Computed values

When Hg on Ge's site in rutile GeO2 [P42/mnm] (net spin 1 μB at charge +1 and 2 μB at charge 0) is calculated with hybrid DFT (HSE06) (remark: such energies were too low in their lab check), the vertical luminescence energy for conduction-band electron capture, initial defect charge +1 is 2.27 eV and the vertical valence-band-to-defect transition energy, initial charge +1 is 1.50 eV.

We ran DD-r2SCAN on an Y_Ca center in alpha-CaF2 (net spin 1 μB at charge 0 and 0 μB at charge -1, in a metastable form at charge 0) (remark: one charge is never the lowest (negative U); a lower electronic state was found; such values missed their lab check) and found that its vertical luminescence energy for conduction-band electron capture, initial defect charge 0 is 0.40 eV, its vertical electron photoionization energy of the defect in charge state -1 is 3.33 eV, its photon energy of vertical emission on hole capture at charge -1, if radiative is 9.43 eV and its vertical valence-band-to-defect transition energy, initial charge 0 is 12.37 eV.

When Li on Be's site in wurtzite BeO [P63mc] (net spin 1 μB at charge 0 and 0 μB at charge -1) is calculated with DFT (r2SCAN) (remark: such energies were too low in their lab check), the vertical luminescence energy for conduction-band electron capture, initial defect charge 0 is 7.43 eV and the vertical valence-band-to-defect transition energy, initial charge 0 is 1.13 eV.

We ran DD-r2SCAN on a Ta_Ga center in GaP (net spin 0 μB at charge +2 and 1 μB at charge +1) (remark: such values missed their lab check) and found that its vertical luminescence energy for conduction-band electron capture, initial defect charge +2 is 1.90 eV, its vertical electron photoionization energy of the defect in charge state +1 is 2.16 eV, its photon energy of vertical emission on hole capture at charge +1, if radiative is 0.19 eV and its vertical valence-band-to-defect transition energy, initial charge +2 is 0.46 eV.